{"compound": "SrAgSF", "space_group": "P4/nmm", "method": "r2SCAN", "modulus of rigidity (G) [GPa]": 31.7, "elastic modulus [GPa]": 81.8, "Poisson ratio (ν)": 0.29, "theoretical density [g/cm3]": 5.43, "K [GPa]": 64.1, "A^U": 0.26}
{"compound": "CoGa2F9", "space_group": "C2/m", "method": "r2SCAN+U", "modulus of rigidity (G) [GPa]": 54.9, "elastic modulus [GPa]": 141, "Poisson ratio (ν)": 0.29, "theoretical density [g/cm3]": 3.80, "K [GPa]": 111, "A^U": 2.8}
{"compound": "spinel MgSc2Se4", "space_group": "Fd-3m", "method": "r2SCAN", "modulus of rigidity (G) [GPa]": 23.5, "elastic modulus [GPa]": 62.7, "Poisson ratio (ν)": 0.33, "theoretical density [g/cm3]": 4.09, "K [GPa]": 62.8, "A^U": 0.77}
{"compound": "Nb6FeGa2", "space_group": "P-62m", "method": "r2SCAN", "modulus of rigidity (G) [GPa]": 81.5, "elastic modulus [GPa]": 211, "Poisson ratio (ν)": 0.30, "theoretical density [g/cm3]": 8.33, "K [GPa]": 172, "A^U": 0.14}
{"compound": "BaPtV2O8", "space_group": "P-3", "method": "r2SCAN", "modulus of rigidity (G) [GPa]": 32.1, "elastic modulus [GPa]": 76.6, "Poisson ratio (ν)": 0.19, "theoretical density [g/cm3]": 5.39, "K [GPa]": 40.7, "A^U": 0.79}
{"compound": "ZrRuGa5", "space_group": "P4/mmm", "method": "r2SCAN", "modulus of rigidity (G) [GPa]": 54.9, "elastic modulus [GPa]": 143, "Poisson ratio (ν)": 0.30, "theoretical density [g/cm3]": 7.61, "K [GPa]": 119, "A^U": 0.37}
{"compound": "MgZn4Ga4", "space_group": "I4/mmm", "method": "r2SCAN", "modulus of rigidity (G) [GPa]": 10.7, "elastic modulus [GPa]": 30.5, "Poisson ratio (ν)": 0.43, "theoretical density [g/cm3]": 6.40, "K [GPa]": 68.5, "A^U": 5.9}
{"compound": "Ca2CrNbO6", "space_group": "P21/c", "method": "r2SCAN+U", "modulus of rigidity (G) [GPa]": 104, "elastic modulus [GPa]": 262, "Poisson ratio (ν)": 0.26, "theoretical density [g/cm3]": 4.65, "K [GPa]": 182, "A^U": 0.10}
{"compound": "AlPSe", "space_group": "P21/m", "method": "r2SCAN+rVV10", "modulus of rigidity (G) [GPa]": 12.4, "elastic modulus [GPa]": 31.3, "Poisson ratio (ν)": 0.26, "theoretical density [g/cm3]": 3.03, "K [GPa]": 16.8, "A^U": 14}
{"compound": "MgZrRuIr", "space_group": "F-43m", "method": "r2SCAN", "modulus of rigidity (G) [GPa]": 80.8, "elastic modulus [GPa]": 211, "Poisson ratio (ν)": 0.30, "theoretical density [g/cm3]": 10.5, "K [GPa]": 178, "A^U": 0.00}
{"compound": "TiCrSb", "space_group": "Pnma", "method": "r2SCAN", "modulus of rigidity (G) [GPa]": 46.0, "elastic modulus [GPa]": 119, "Poisson ratio (ν)": 0.29, "theoretical density [g/cm3]": 6.71, "K [GPa]": 93.4, "A^U": 0.30}
{"compound": "GaBi3", "space_group": "Pm-3m", "method": "r2SCAN+rVV10", "modulus of rigidity (G) [GPa]": 9.4, "elastic modulus [GPa]": 26.6, "Poisson ratio (ν)": 0.42, "theoretical density [g/cm3]": 10.1, "K [GPa]": 53.3, "A^U": 5.7}